First-principles data

Crystal & Symmetry & Case & Method & Remark & Result \\
\hline
interstitial Pt in amorphous Ni55W45 & - & relaxed from the largest voids, mean over sites & r2SCAN meta-GGA & a learned potential made the glass & Bader charge of Pt (at the easiest hop's saddle) -0.98 e; Bader volume of Pt (at the easiest hop's saddle) 17.9 Å³; magnetic moment of Pt (at the easiest hop's saddle) 0 μB; distance from Pt to its nearest atom (at the easiest hop's saddle) 2.38 Å \\
Ti2AlN & P63/mmc & Pt on N's site & r2SCAN meta-GGA & - & Bader charge of Pt -2.75 e; magnetic moment of Pt 0 μB; relaxation volume 25.4 Å³; shortest Pt-Ti distance 2.26 Å; shortest Pt-Al distance 2.72 Å \\
clean Pt(111) surface & - & surface Pt atom (bonded to H and 9 Pt, and to C of the adsorbate; 0.2 Å above the adsorbate-free surface's top heavy atom) beside reacted dicobalt hexacarbonyl tert-butylacetylene (split into C12H9Co2O6 (on Pt) and H (on Pt)), coverage 0.94 per nm² & r2SCAN on r2SCAN+rVV10 geometries & other products may be lower & Bader charge of Pt (ground state) 0.09 e; Bader charge of Pt (with the core hole, counting its charge) 0.15 e \\
orthorhombic Ni2Si & Pnma & platinum substituting for silicon & r2SCAN meta-GGA & - & Bader charge of Pt -0.69 e; magnetic moment of Pt 0 μB; relaxation volume 7.0 Å³; shortest Pt-Ni distance 2.44 Å; shortest Pt-Si distance 2.73 Å \\
OsAl & Pm-3m & Pt migration by the vacancy mechanism, on Os's site, paired with a vacancy of Os & r2SCAN meta-GGA & - & Bader charge of Pt (in the lowest state) -2.21 e; magnetic moment of Pt (in the lowest state) 0 μB; relaxation volume (in the lowest state) -0.8 Å³; shortest Pt-Al distance (in the lowest state) 2.63 Å; shortest Pt-Os distance (in the lowest state) 2.98 Å \\